Simulation summary

monoclinic hafnium(IV) oxide (P2₁/c), substitutional Os impurity at the Hf site, total magnetization (μB): 3 for q = +1, 2 for q = 0; HISS (remark: such values missed their lab check); photon energy of vertical emission on electron capture at charge +1, if radiative 2.60 eV; vertical excitation energy from the defect level to the CBM, initial charge state 0 4.43 eV
aqueous [Fe(C4H3O6)(H2O)3], octahedral, sextet, ligand bound by 1 alcohol O and 2 carboxyl O, protonated at alcohol O; ligand, in any protonation state: L-tartrate; ωB97M-V/SMD//B3LYP-D4 with no outer waters; energy of the highest occupied molecular orbital -9.605 eV; lowest unoccupied molecular orbital (LUMO) energy (state may be diffuse) -1.032 eV; gas-to-solution transfer energy (continuum solvent model) -275.1 kJ/mol; net dipole moment 24.11 D
amorphous InGaO_x (In/Ga = 1/2), Ga atom (bonded to 4 O; to 5 O without the defect; 2.80 Å from the defect) at interstitial H (charge +1; as a hydroxyl; nearest metals Ga at 2.4 Å, In at 2.5 Å, Ga at 2.6 Å, In at 2.7 Å and Ga at 2.8 Å); HSE06 on r2SCAN geometries (remark: such values missed their lab check; a learned potential made the glass; the sign means little, as η is near 1); ⁷¹Ga C_Q -20.8 MHz
H-terminated Si(111) (one H per surface Si) after addition of 0.9 HCl per nm², recoil ejection of SiCl from the surface, individual trajectory after a 9.623 eV surface-normal kick toward the vacuum on SiCl as a whole, linked to the slab by 3 Si–Si bonds, its Si located 2.24 Å below the uppermost atom, 1.15 nm² cell at 0 K; r2SCAN molecular dynamics; magnetization integrated over the atomic spheres of the SiCl at 124.09 fs 0.30 Bohr magnetons
step in which adsorbed CH₂CHC(O)CHCC and adsorbed O react to give adsorbed CHCHC(O)CHCC and adsorbed OH on Rh(211); RPBE//rev-vdW-DF2 (remark: not checked against measurements); ΔrE for separately adsorbed species -0.01 eV
bare amorphous InGaZnO4, surface O atom (bonded to Ga, Zn and In, and to Zn of the adsorbate; 1.9 Å below the adsorbate-free surface's top heavy atom) beside intact adsorbed ZnCl2, coverage 0.86 per nm²; PBEsol ΔSCF on r2SCAN+rVV10 geometries (remark: its lab check passed, but had no case like this; one small patch, and a learned potential made the glass); O 1s core-electron binding energy (CEBE) from the adsorbate-free substrate's vacuum level on a scale anchored to one measured line 536.64 eV; EB(O 1s) − EB(substrate O 1s) 0.55 eV
formation of [TiF₂(H₂O)₄]²⁺ from [TiF(OH)(H₂O)₄]²⁺ and HF in aqueous solution with release of H₂O; ωB97M-V/SMD//B3LYP-D4 with no outer waters (remark: not checked against measurements, and ωB97M-V/SMD's mean absolute error on binding constants is 8.1 log units); decimal logarithm of the equilibrium constant K at 25 °C 1.9; standard Gibbs free energy of reaction at 25 °C -10.6 kJ/mol
additional La atom in phosphosilicate glass (PSG) containing one P atom for every eight Si atoms, charge +2, Fermi level at the gap centre, ⟨lowest-energy site⟩ averaged over the simulation cells; r²SCAN (remark: not checked against measurements; the glass is a bond-switching model; an electronic state is unsure); solution energy relative to bulk La -1.10 eV; formation energy with μ_La set to the energy of an isolated La atom -5.03 eV
TaNi3 (P21/m), r2SCAN structure, axes a < b < c; LAK + Boltzmann transport with a constant mean free path (remark: the same calculation in r2SCAN missed its lab check; the mean Hall coefficient's sign depends on the scattering that is assumed; so anisotropic that a polycrystal's value can lie far from the mean); directional mean of the ordinary Hall coefficient for ωcτ ≪ 1 at 295 K (RH < 0 for electrons) -1.17 ×10⁻¹⁰ m³/C
bare NiAl(110) surface, surface Ni atom (bonded to 6 Al and 4 Ni, and to Si of the adsorbate; 0.1 Å below the adsorbate-free surface's top heavy atom) beside reacted trisilylamine (split into H7NSi3 (on Al and Ni) and 2 × H (on Ni)), surface concentration Γ = 1.08 nm⁻²; PBEsol ΔSCF on r2SCAN+rVV10 geometries (remark: its lab check passed, but had no case like this; other products may be lower); Fermi-referenced Ni 2p3/2 XPS binding energy calibrated to a single measured peak 853.24 eV; EB(Ni 2p3/2) − EB(substrate Ni 2p3/2) 0.37 eV
hexagonal close-packed elemental ruthenium, r2SCAN-optimized geometry; r²SCAN; average Fermi velocity 7.59 ×10⁵ m/s
the gas-phase dissociative electron attachment e⁻ + Me-amd → CH3NCCH3⁻ + NMe, parent molecule: the neutral radical of the N,N'-dimethylacetamidinato ligand; CCSD(T)//ωB97X-D3(BJ) (remark: not checked against measurements); 0 K thermochemical limit for the reaction 2.78 eV